DFT results

vdW-DF2 predicts that tetragonal InScZr(100) surface [I4mm, No. 107] (film thickness 8.2 Å) has an E_vac − EF of 3.5 eV.
MACE-MPA-0 (machine-learned potential) predicts that trigonal Co2Ga3 [P-3m1, No. 164] has a bulk modulus of 123 GPa.
r2SCAN predicts that a gold substitutional on nickel (AuNi) (site 6 of 6) in orthorhombic AlCu7Ni6 [Amm2, No. 38] (Au doping level: 8.33%) has a density of states within about 0.4 eV of the Fermi energy of 0.762 states/eV per atom, a near-EF spin polarization of -43.54 %, a total magnetization of the cell of 3.934 Bohr magnetons and a maximum atom-resolved spin moment of 0.583 Bohr magnetons.
PBEsol gives the (10-10) surface of Sc2ZrO [P63/mmc] (5.4 Å film) (remark: doubtful: the average over energy may be far from the value at the Fermi level itself, and can even change the other way) a density of states within about 0.2 eV of the Fermi energy of 1.036 states/eV per atom.
HISS predicts that a thin (110)-oriented layer of Nb4RhTa3 (approximately 9 Å thick, with Mo on the outermost Nb sites) has an E_vac − EF of 4.7 eV.
HSE06 predicts that Na substituting for Ba in BaCO3 [Ama2] (1 in 6) has a computed largest energy gap near the Fermi level of 5.396 eV, a computed energy separation between the highest filled and lowest empty states of 0.192 eV, a total magnetization of the cell of 1 Bohr magnetons and a maximum atom-resolved spin moment of 0.151 Bohr magnetons.
HISS+SOC predicts that orthorhombic BaSiSr [Pnma, No. 62] has a computed lowest direct bandgap of 0.498 eV and a harmonic average of the effective mass of holes over crystal directions of 0.245 m₀.
PBEsol predicts that orthorhombic Ca2Pt2Sn [Immm, No. 71] has a density of states within about 0.2 eV of the Fermi energy of 0.511 states/eV per atom, a shear modulus (VRH average) of 37.67 GPa, an isotropic Young's modulus in the Voigt–Reuss–Hill (VRH) scheme of 98.85 GPa, a polycrystalline Poisson's ratio ν (Hill average) of 0.312, an isotropic aggregate VP of 3.945 km/s and a transverse sound velocity vt of the polycrystalline aggregate of 2.062 km/s.
PBEsol gives hexagonal CaGe2LaNi4(11-20) surface [P-6m2, No. 187] (film thickness 8.1 Å) a computed bandgap energy of 0.0 eV.
r2SCAN predicts that the (100) surface of TaCo5 [Cmmm] (5.3 Å film) has a specific surface energy of 2.6 J m⁻².
r2SCAN gives a hafnium substitutional on titanium (HfTi) in cubic Cu3O12Ti4 [Im-3, No. 204] (1 out of 8) a lattice parameter along the a axis of 7.356 Å, an average of the 6 shortest interatomic distances from the doping site of 2.062 Å and a ΔV/V (per-atom volumes) of 1.868 %.
rVV10 predicts that triclinic F2NbS2 [P-1, No. 2] has a shear modulus (VRH average) of 22.22 GPa, an isotropic Young's modulus in the Voigt–Reuss–Hill (VRH) scheme of 56.66 GPa and a polycrystalline Poisson's ratio ν (Hill average) of 0.275.
r2SCAN-L gives trigonal Mg3RuZn8 [P3m1, No. 156] a density of states within about 0.4 eV of the Fermi energy of 0.251 states/eV per atom.
HSEsol gives hexagonal BaGa(11-20) surface [P6_3/mmc, No. 194] (film thickness 16.8 Å) (remark: doubtful) a density of states within about 0.2 eV of the Fermi energy of 0.969 states/eV per atom.
HSE06 predicts that rhombohedral CY3(11-20) surface [R-3m, No. 166] (film thickness 8.9 Å) has a computed bandgap energy of 0.0 eV.
PBEsol predicts that HfTi7N4 [Imm2] has a density of states within about 0.4 eV of the Fermi energy of 0.500 states/eV per atom, a shear modulus (VRH average) of 120.4 GPa, an isotropic Young's modulus in the Voigt–Reuss–Hill (VRH) scheme of 304.5 GPa, a polycrystalline Poisson's ratio ν (Hill average) of 0.264, an isotropic aggregate VP of 7.699 km/s and a transverse sound velocity vt of the polycrystalline aggregate of 4.358 km/s.
WC predicts that orthorhombic Au2Ni3PdZn2 [Fmmm, No. 69] has a density of states within about 0.4 eV of the Fermi energy of 1.012 states/eV per atom, a near-EF spin polarization of -32.43 % and a maximum atom-resolved spin moment of 0.322 Bohr magnetons.
r2SCAN predicts that a thin (001)-oriented layer of Co3Ru2 (~13 Å thick ({110} of the parent cubic lattice), outermost Ru replaced by Pd) has an E_vac − EF of 4.4 eV.
HSE06+D3(BJ) gives a neutral selenium-site vacancy (VSe) (site 3 of 4) in trigonal Hf3Se4Te2 [P3m1, No. 156] (36-atom cell, μi = μi(pure element)) (remark: doubtful: it includes the strain energy of another functional's geometry) a defect formation enthalpy ΔHf of 4.8 eV.
optB88-vdW gives orthorhombic CaO2(001) surface [Immm, No. 71] (film thickness 6.8 Å) an E_vac − E_CBM of 2.6 eV.
PBEsol gives hexagonal Mg3Zr4 [P6_3/m, No. 176] (remark: without LO-TO splitting) a highest Γ-point phonon frequency of 274 cm^-1.
HSE06 gives InAl2P2Sb [I-4m2] a lattice parameter along the a axis of 4.123 Å, a cell parameter along the c axis of 17.58 Å, a crystal density of 3.917 g/cm^3, an avg. NN distance rNN of 2.476 Å and a minimum interatomic distance of 2.420 Å.
HISS gives In substituting for Cu in CuTi2Te4 [I41/amd] (1 in 4) a total magnetization of the cell of 7.425 Bohr magnetons and a maximum atom-resolved spin moment of 0.979 Bohr magnetons.
r2SCAN+D3(BJ) gives monoclinic Cu4S3Sb4SeTe4 [Pm, No. 6] (remark: doubtful: it includes the strain energy of another functional's geometry) an E_mix (ref. CuSbSeTe and CuSbSTe, both R-3m) of 0.337 meV/atom.